V2Rh3 [Immm], at 4 GPa
functional: PBEsol
lowest optical phonon at the zone centre (negative if imaginary): 96.70 cm⁻¹

La₄OSe [#8]
functional: PBEsol
calculated band gap: 0.00 eV